Computed values

* rhombohedral thallium manganese scandium sulfide Tl₃MnSc₃S₈ (R-3m): HSE06 hybrid DFT computed minimum vertical gap between the valence and conduction bands 0.49 eV
* monoclinic thallium neodymium erbium selenide Tl₃Nd₂ErSe₆ (C2/m): r2SCAN+rVV10 shifted to the HSE06 gap (remark: 4f levels left out) computed absorption edge offset above Eg 1.01 eV, optical absorption edge at 10 μm⁻¹ (direct transitions only) 3.38 eV, linear absorption coefficient (direct transitions, 589 nm) 0.00 per μm, limiting efficiency of a 0.5-micrometre-thick solar cell based on the direct absorption spectrum 5.6 %
* Mo2TeS3 (P3m1): r2SCAN+rVV10 electron effective mass in the ab plane 0.42 m0
* monoclinic cesium cobalt selenide Cs₇Co₄Se₈ (C2/c): r2SCAN+rVV10 shifted to the HSE06 gap computed absorption edge offset above Eg 0.25 eV, optical absorption edge at 10 μm⁻¹ (direct transitions only) 1.93 eV, linear absorption coefficient (direct transitions, 589 nm) 8.9 per μm, limiting efficiency of a 0.5-micrometre-thick solar cell based on the direct absorption spectrum 21.0 %
* La2Ni3PtSn4 (P-4m2): r2SCAN meta-GGA optical reflectivity R at 450 nm 40 %, optical reflectivity R at 550 nm 45 %, optical reflectivity R at 633 nm 51 %, optical reflectivity R at 650 nm 51 %
* cubic intermetallic MnCoIrGa (F-43m): r2SCAN meta-GGA computed band-gap energy (incl. SOC) 0.00 eV
* orthorhombic yttrium cobalt aluminum carbide YCo₂AlC (Cmcm): r2SCAN meta-GGA principal component of the electric field gradient at the yttrium site -2.67 ×10²¹ V/m², quadrupole asymmetry parameter for yttrium 0.13, principal component of the electric field gradient at the cobalt site 4.89 ×10²¹ V/m², quadrupole asymmetry parameter for cobalt 0.79, Co NQCC (absolute value) 49.7 MHz, Co NQR frequency ν_NQR (highest line) 9.93 MHz
* YSc2N3 (P-3m1): r2SCAN meta-GGA principal component of the electric field gradient at the yttrium site -3.21 ×10²¹ V/m², quadrupole asymmetry parameter for yttrium 0.00, principal component of the electric field gradient at the scandium site 0.48 ×10²¹ V/m², quadrupole asymmetry parameter for scandium 0.00, Sc NQCC (absolute value) 2.57 MHz, Sc NQR frequency ν_NQR (highest line) 0.551 MHz